compound	symmetry	case	theory	remark	result
alpha-Al2O3	R-3c	Cd on Al's site, charge -1, no free-carrier scattering, averaged over directions	PBEsol (partly with r2SCAN force constants) + T-matrix and Boltzmann transport	the same calculation in r2SCAN missed its lab check on dopants that give free carriers; the defect's scattering is probably a little low; may not be converged in the phonon mesh	critical defect density nc for a 10% loss of lattice thermal conductivity (LTC) at 300 K 1.9e+19 cm^-3; critical defect density nc for a 50% loss of lattice thermal conductivity (LTC) at 300 K 3.7e+20 cm^-3
reaction in which H2PO4⁻ helps water split the Si–N bond of the silicon nitride model fragment SiF3-NHSiH3 in an aqueous medium	-	3 additional explicit water molecules, 1 M etchant, associative mechanism	PBE0-D3(BJ)/SMD//B3LYP-D4	this method missed its lab check	Gibbs energy change ΔG for forming the prereaction complex from the separated reactants at 25 °C 17.3 kJ/mol; G_rel of the 1st TS (Si–O formation with 3-fold H transfer, 25 °C, separated reactants as reference) 21.5 kJ/mol; Gibbs free energy at 25 °C of adduct intermediate Int1 referenced to the infinitely separated reactants -13.8 kJ/mol; ΔG(separated reactants → TS2) at 25 °C (H transfer) 7.5 kJ/mol; ΔG(IM2) relative to isolated reactants (adduct, T = 25 °C) -18.4 kJ/mol; Gibbs energy ΔG of transition state 3 (silicon–oxygen bond formation) at 25 °C with respect to the reactants at infinite separation 6.2 kJ/mol
gaseous SO2H2	-	name: dihydridodioxosulfur	ωB97X-D3(BJ)	-	S–O distance (center to ligand) 1.430 angstrom; S–H distance (center to ligand) 1.358 angstrom; θ_H-S-H 99 deg; H–S–O angle 108 deg; θ_O-S-O 123 deg
the gas-phase reaction W(CH3)6 → W(CH2)(CH3)4 + CH4	-	-	ωB97M-V//PBE0-D3(BJ)	not checked against measurements; a species has a lower, rearranged form	reaction enthalpy ΔrH at T = 298 K 3.4 kJ/mol
CF2CCHC(CF2)O adsorbed on Al-terminated θ-CuAl2(001)	-	-	RPBE//rev-vdW-DF2	the same calculation in rev-vdW-DF2 missed its lab check; some starts fell apart, so it may be short-lived	energy of formation from H2O(g), CH4(g), HF(g) and H2(g) 9.69 eV
Σ33 [1-10] symmetrical tilt boundary with a (225) boundary plane in f.c.c. aluminum	-	-	DFT-r2SCAN	a lower structure may exist; may depend on the cell's size	radius of the largest interstitial hole, to the nearest nucleus 2.14 angstrom
ZnInGaO4	R3m	Ag on Zn's site	DD-RSH-CAM	this charge state isn't settled	nearest-neighbour Ag–O distance, charge state +3 2.00 angstrom; off-centre displacement of the Ag atom at charge +3 0.92 angstrom; nearest-neighbour Ag–O distance, charge state +2 2.04 angstrom; off-centre displacement of the Ag atom at charge +2 0.05 angstrom
the Σ73 (11 -3 4)[11-2] symmetric tilt grain boundary in bcc Mo	-	-	RPBE	not checked against measurements	work of separation 3.89 J m⁻²
ring-C6 adsorbed on Ir(211)	-	ring-C6: a ring of bare carbon atoms	rev-vdW-DF2	-	minimum adsorbate–surface C–Ir distance 1.94 angstrom; maximum C–C bond distance in the adsorbate 1.50 angstrom
cyclo[C(CHC)CCHCHCH] adsorbed on Rh(211)	-	-	r2SCAN+rVV10//rev-vdW-DF2	the same calculation in rev-vdW-DF2 missed its lab check; the slab's lower magnetic state isn't used	formation energy relative to CH4(g) and H2(g) 7.21 eV
two-atom system of uncharged Sb and Re in free space	-	b = 0 trajectory on the lowest electronic state found, as a function of relative translational energy	scalar-relativistic PBE0	not checked against measurements	minimum approach distance at an energy of 300 eV 0.998 angstrom; minimum approach distance at an energy of 1000 eV 0.748 angstrom; minimum approach distance at an energy of 3000 eV 0.551 angstrom
hydroxylated α-cristobalite SiO2(101) (single silanols, 4.9 OH/nm²)	-	surface O atom (bonded to Si, and to Hf of the adsorbate; 0.3 Å below the adsorbate-free surface's top heavy atom) beside the adsorbed product of the step O-HfCl3* + H2O → O-HfCl2(OH)* + HCl (earlier: HfCl4 binds at O-H and loses Cl as HCl), surface coverage 0.61 nm⁻²	r2SCAN ΔSCF on r2SCAN+rVV10 geometries	its lab check passed, but had no case like this; the product may have lower forms	oxygen 1s ionisation energy referred to the adsorbate-free surface's vacuum level after calibration against a single measured line 537.43 eV; O 1s core-level shift with respect to the substrate line -0.55 eV; O 1s CLS in the initial-state approximation, relative to the substrate peak 0.06 eV; final-state contribution to the O 1s core-level shift relative to the substrate peak -0.61 eV
clean TiN(100) surface	-	Cl atom (bonded to Ti of the surface) of the adsorbed product of the step MoCl5 → MoCl4* + Cl*, surface coverage 0.86 nm⁻²	RPBE ΔSCF on r2SCAN+rVV10 geometries	not checked against measurements; the product may have lower forms	Cl 2p3/2 core-electron binding energy shift (ΔCEBE) relative to Cl bound to H in an isolated HCl molecule once the adsorbate-free substrate's work function is added -6.92 eV
AlH(CH3)Cl adspecies on the Al termination of Al3Ti(110)	-	-	rev-vdW-DF2	this method missed its lab check on binding energies; some starts fell apart, so it may be short-lived	harmonic Gibbs free energy of adsorption at 10 Pa and 200 °C -0.45 eV; harmonic Gibbs free energy of adsorption at 10 Pa and 300 °C -0.18 eV; harmonic Gibbs free energy of adsorption at 10 Pa and 400 °C 0.08 eV
gas-phase reaction GeMe3(NEt2) → GeMe2(NEt2) + Me	-	-	CCSD(T)//PBE0-D3(BJ)	-	bond dissociation enthalpy at 298 K 324.0 kJ/mol
SiHCl2(ads) → SiCl2(ads) + H(ads) on Si-terminated PtSi(011) (axes b < a < c)	-	-	RPBE//rev-vdW-DF2	-	activation barrier relative to the adsorbed reactant 0.78 eV
CH3OH(a) → CH3(a) + OH(a) at the Al-terminated Al3Ta(110) surface	-	-	RPBE//rev-vdW-DF2	not checked against measurements	surface reaction energy ΔE, each adsorbate in its own cell -1.55 eV
hydrogen interstitial embedded in the layer of an unsupported 1T-ZrS2 monolayer	-	-	r2SCAN+rVV10	-	stable charge state at midgap Fermi level 1 e
clean (001) surface of C54-TiSi2	-	reaction Ru(dmpd)2 → Ru(dmpd)* + dmpd* (with further changes of bonds; Ru(dmpd)2 = bis(2,4-dimethylpentadienyl)ruthenium), simulation cell cross-section 1.57 nm²	RPBE//r2SCAN+rVV10	r2SCAN+rVV10 missed its lab check on barriers; a higher saddle may lie on the way; other bonds change too; the saddle may be that of another motion; the slab has a lower form	transition-state energy referenced to the reactants at infinite separation 0.47 eV
the aqueous cleavage of the Si-N bond of Si(NH2)F2-NHSiH3 (a cluster model of silicon nitride) by HF2⁻	-	3 further explicit waters, etchant at 1 mol/L, associative path	ωB97M-V/SMD//B3LYP-D4	this method missed its lab check; no saddle was found, so a constrained structure stands in for it	ΔG(TS3, Si–N cleavage) vs. separated reactants at 25 °C 16.2 kJ/mol
gas-phase dissociation Se(NH2)(OiPr) → Se(OiPr) + NH2	-	-	CCSD(T)//ωB97X-D3(BJ)	not checked against measurements	BDE(0 K) 2.56 eV
diamond cubic Si	-	complex formed by a substitutional C impurity and a N interstitial, charge +1, Cs symmetry, local vibrational mode: the 2nd highest of 5	RPBE at r2SCAN's lattice	-	harmonic vibrational frequency (64-site supercell, single k-point) 747 cm^-1
CrB-type BNi	-	(110)-oriented single crystal, current direction [001], completely diffuse boundary scattering at the surfaces	r2SCAN + a Boltzmann size-effect model	not checked against measurements; its bulk resistivity comes from a calculation that missed its lab check	line resistivity at 295 K (5 nm CD, aspect ratio 1) 28.1 μΩ cm; line resistivity at 295 K (10 nm CD, aspect ratio 1) 17.9 μΩ cm; line resistivity at 295 K (20 nm CD, aspect ratio 1) 12.7 μΩ cm
AlHf	Cmcm, orthorhombic	random distribution of aluminum vacancies, c = 6.2/100 per lattice site, or 12% relative to Al sites only	DFT-PBEsol	-	closest Al···Al contact 2.53 angstrom; d_min(Al–Hf) 2.76 angstrom; closest Hf···Hf contact 3.02 angstrom
the aqueous oxidation of the Si-Si bond of Si(SiH3)(OH)2-SiH3 (a cluster model of silicon) by H2O2 with F⁻	-	3 further explicit waters, etchant at 1 mol/L, its parts already together, multistep oxidation	r2SCAN-D4/SMD//B3LYP-D4	this method missed its lab check	overall free-energy barrier ΔG‡ (25 °C, largest climb from the reactants or any earlier minimum) 44.5 kJ/mol; per-bond log10 TST rate (rate in s⁻¹) for 1 M preassociated etchant at T = 25 °C 5.0
extra Zn atom in organosilicate glass (SiCOH) with one methyl group to three Si	-	εF = Eg/2, referenced to the VBM	HSE06 on r2SCAN geometries	not checked against measurements; the glass is a bond-switching model; no lower charge was tried	preferred charge state 0.00 e
H2O2 adsorbed on hydroxylated monoclinic HfO2(-111), with 2.3 terminal OH and 2.3 bridging OH per nm²	-	coverage 0.76 per nm², intact	HSE06-D3//r2SCAN+rVV10	not checked against measurements	E_ads (negative for stable adsorption) -1.45 eV
beta-N4Si3	-	Ti interstitial	DFT-HSE06	a lower state may be missing; less sure for a partly filled d or f shell; a charge may not be stable; the carriers may be the host's own; the host's gap may be too narrow; this method missed its lab check	(4-/-) level relative to the valence band maximum 5.65 eV; (4-/-) level's depth below the conduction band minimum 0.12 eV
reaction FeH2(CO)2⁺(g, rearranged) → FeH(CO)2⁺(g) + H(g)	-	-	ωB97M-V//ωB97X-D3(BJ)	not checked against measurements; a ground state's spin is unsure; a structure keeps a stray imaginary mode	ΔE of dissociation at 0 K 3.24 eV
NTa2	P-3m1, trigonal	randomly distributed W_Ta substitutional defects, c = 3.0/100 per lattice site, or 5% relative to Ta sites only	DFT-PBEsol	-	closest W···W contact 2.98 angstrom; d_min(W–N) 2.14 angstrom; d_min(W–Ta) 2.90 angstrom; closest N···N contact 3.02 angstrom; d_min(N–Ta) 2.12 angstrom; closest Ta···Ta contact 2.91 angstrom
clean copper (111) surface	-	reaction Mo(MeCp)(CO)2(NO) → O* + C8H7MoNO2* (Mo(MeCp)(CO)2(NO) = dicarbonyl(methylcyclopentadienyl)(nitrosyl)molybdenum), simulation cell cross-section 0.88 nm²	rev-vdW-DF2//r2SCAN+rVV10	not checked against measurements	reaction energy from the separated reactants to the adsorbed products, with the surface annealed -1.56 eV
gaseous SiMe(NH2)	-	name: amido(methyl)silicon	r2SCAN-D4//ωB97X-D3(BJ)	not checked against measurements	vertical ionisation energy (VIE) 8.10 eV; IE_ad 7.65 eV